DFT results

With DFT (r2SCAN), we obtain for Co3CuAl2 in No. 156 a density of states N(E) averaged over approximately E_F ± 0.2 eV of 0.461 states/eV per atom, an electron spin polarization in an energy window around E_F of -25.64 % and a largest local magnetic moment (spin contribution) of 1.730 Bohr magnetons.